First-principles data

Calculations on Cu(CH3NC(CH3)NCH2) adsorbed on Al/Cu-terminated η2-CuAl(001) (axes b < c < a) with rev-vdW-DF2 yield a shortest bond between an Cu atom of the adsorbate and an Cu atom of the surface of 2.38 angstrom, a shortest Cu–Al bond length between adsorbate and surface of 2.40 angstrom, a shortest C–Al bond length between adsorbate and surface of 2.06 angstrom, a shortest N–Al bond length between adsorbate and surface of 2.06 angstrom, a maximum C–N bond distance in the adsorbate of 1.48 angstrom and a r(C–C) within the adsorbate of 1.50 angstrom.